Computed values

| Formula | Case | Theory | Remark | Result |
|---|---|---|---|---|
| decomposition of chemisorbed or physisorbed Ti(NH2)I2 to surface-bound Ti(NH2)I and I on N/Ti-terminated TiN(100) | - | optB88-vdW//rev-vdW-DF2 | the same calculation in rev-vdW-DF2 missed its lab check; the top lies below the separated reactants or products | activation energy (Ea) relative to the adsorbed reactant state 0.52 eV |
| the reaction dmap* → CH3CHCH2N(CH3)CH3* + O* on Ni/Si-terminated NiSi(111) | dmap: 1-dimethylamino-2-propoxide | rev-vdW-DF2 | this method missed its lab check; further bonds break past the saddle | activation energy (Ea) relative to the adsorbed reactant state 1.03 eV |
| CH3COH* dissociation to CH2COH* + H* at the (111) surface of rhodium | - | r²SCAN+rVV10//rev-vdW-DF2 | the same calculation in rev-vdW-DF2 missed its lab check; the slab's lower magnetic state isn't used | activation energy (Ea) relative to the adsorbed reactant state 0.47 eV |
| CH3C(CH2)N* dissociation to CH3C(CH)N* + H* at the (110) surface of tungsten | - | r²SCAN+rVV10//rev-vdW-DF2 | the same calculation in rev-vdW-DF2 missed its lab check | activation energy (Ea) relative to the adsorbed reactant state 0.35 eV |
| the reaction cyclo[CH2CH2CH2CHCHCH]* → chd* + H* on Ir(211) | chd: 1,3-cyclohexadiene | RPBE//rev-vdW-DF2 | - | activation energy (Ea) relative to the adsorbed reactant state 0.54 eV |
| *CH3OH → *CH2OH + *H on Mo3Si(110) (Si-terminated) | - | optB88-vdW//rev-vdW-DF2 | the same calculation in rev-vdW-DF2 missed its lab check; the barrier may be too low, as DFT didn't follow the whole path | activation energy (Ea) relative to the adsorbed reactant state 1.38 eV; saddle-point energy with respect to the gaseous reactant 0.60 eV |
| reaction MoHCp2* → MoCp2* + H* on Mo(110) | - | r²SCAN+rVV10//rev-vdW-DF2 | the same calculation in rev-vdW-DF2 missed its lab check | activation energy (Ea) relative to the adsorbed reactant state 0.11 eV |
| the reaction N2H4* → 2 NH2* on Ru(0001) precovered with 1.9 acac per nm² | 1.59 nm² cell, acac: acetylacetonate | r²SCAN+rVV10//rev-vdW-DF2 | the same calculation in rev-vdW-DF2 missed its lab check on clean surfaces' barriers | activation energy (Ea) relative to the adsorbed reactant state 0.76 eV; activation energy of the reverse reaction from the separately adsorbed products 1.86 eV |
| Cl–H bond scission in HCl* to give Cl* and H* on Si-terminated tetragonal MoSi2(112) in the presence of 9.7 preadsorbed F per nm² | surface cell area 1.24 nm² | RPBE//rev-vdW-DF2 | the surface itself rearranges; may include a further rebuilding of the surface | activation energy (Ea) relative to the adsorbed reactant state 0.79 eV; ΔETS relative to the clean surface (gas-phase reference for both) 0.57 eV |
| reaction Al(acac)Cl* → Al(acac)* + Cl* on Al-terminated θ-CuAl2(001) | acac: acetylacetonate | RPBE//rev-vdW-DF2 | the surface itself rearranges | activation energy (Ea) relative to the adsorbed reactant state 0.91 eV |
| reaction PF3(a) → PF2(a) + F(a) on PtSi(011), Si termination, b < a < c axis convention | - | r²SCAN+rVV10//rev-vdW-DF2 | the same calculation in rev-vdW-DF2 missed its lab check | activation energy (Ea) relative to the adsorbed reactant state 0.92 eV; saddle-point energy with respect to the gaseous reactant 0.21 eV |
| CH3CNCH3* dissociation into CH3NCCH2* + H* on ScSi(010) (Sc/Si termination, c < a < b setting) | - | optB88-vdW//rev-vdW-DF2 | the same calculation in rev-vdW-DF2 missed its lab check; the program warned about an electronic state | activation energy (Ea) relative to the adsorbed reactant state 0.76 eV |
| the reaction CH3CH* → CH3* + CH* on Si-terminated C49-TiSi2(021) (axes a < c < b) | - | r²SCAN+rVV10//rev-vdW-DF2 | the same calculation in rev-vdW-DF2 missed its lab check | activation energy (Ea) relative to the adsorbed reactant state 1.84 eV |
| SiH3CH3* dissociation to SiH2CH3* + H* at the (111) surface of copper | - | r²SCAN+rVV10//rev-vdW-DF2 | the same calculation in rev-vdW-DF2 missed its lab check | activation energy (Ea) relative to the adsorbed reactant state 0.04 eV; saddle-point energy with respect to the gaseous reactant -0.71 eV |
| the reaction AlH3Cl* → AlH3* + Cl* on Al/Co-terminated CoAl(110) | - | rev-vdW-DF2 | this method missed its lab check | activation energy (Ea) relative to the adsorbed reactant state 0.11 eV |
| CH3CH2CH* dissociation to CH3CH2C* + H* at the (111) surface of nickel | - | r²SCAN+rVV10//rev-vdW-DF2 | the same calculation in rev-vdW-DF2 missed its lab check; the saddle is mainly another motion than the bond's breaking | activation energy (Ea) relative to the adsorbed reactant state 0.22 eV |
| reaction Sc(MeCp)* → Sc(cyclo[C(CH2)CHCHCHCH])* + H* on Al/Sc-terminated Al3Sc(111) | - | rev-vdW-DF2 | this method missed its lab check; the barrier may be too low, as DFT didn't follow the whole path | activation energy (Ea) relative to the adsorbed reactant state 1.00 eV |
| decomposition of chemisorbed or physisorbed CH2NH2 to surface-bound CHNH2 and H on Al/Rh-terminated RhAl(110) | - | RPBE//rev-vdW-DF2 | - | activation energy (Ea) relative to the adsorbed reactant state 0.72 eV |
| the reaction MoO2Cl* → MoO2* + Cl* on Si-terminated Mo5Si3(110) | - | rev-vdW-DF2 | this method missed its lab check; the saddle is mainly another motion than the bond's breaking | activation energy (Ea) relative to the adsorbed reactant state 0.70 eV |
| C2H4* → 2 CH2* on Si-terminated NiSi2(111) | - | rev-vdW-DF2 | this method missed its lab check; the barrier may be too low, as DFT didn't follow the whole path | activation energy (Ea) relative to the adsorbed reactant state 1.66 eV; saddle-point energy with respect to the gaseous reactant 0.53 eV |
| Al(CH3CH(CH3)O)I(ads) → Al(CH3CH(CH3)O)(ads) + I(ads) on γ-TiAl(110) (Al termination) | - | r²SCAN+rVV10//rev-vdW-DF2 | the same calculation in rev-vdW-DF2 missed its lab check; the slab's lower magnetic state isn't used; the top lies below the separated reactants or products | activation energy (Ea) relative to the adsorbed reactant state 0.75 eV |
| dissociation of adsorbed CH3NCH2 into adsorbed CH3NCH and H on Mo/N-terminated β-Mo2N(001) | - | RPBE//rev-vdW-DF2 | - | activation energy (Ea) relative to the adsorbed reactant state 0.38 eV; saddle-point energy with respect to the gaseous reactant -0.90 eV |
| the reaction Ti(N(CH3)2)2* → Ti(N(CH3)2)* + N(CH3)2* on Al-terminated Al3Ti(110) | - | r²SCAN+rVV10//rev-vdW-DF2 | the same calculation in rev-vdW-DF2 missed its lab check; may include the slab's own magnetism | activation energy (Ea) relative to the adsorbed reactant state 1.13 eV |